{"compound": "tetragonal CsInS2", "space_group": "I4/mcm, tetragonal", "method": "CAM-B3LYP", "calculated Eg [eV]": 5.90}
{"compound": "cubic Ir2Si", "space_group": "Fm-3m, cubic", "method": "HSE06 hybrid DFT", "calculated Eg [eV]": 0.00}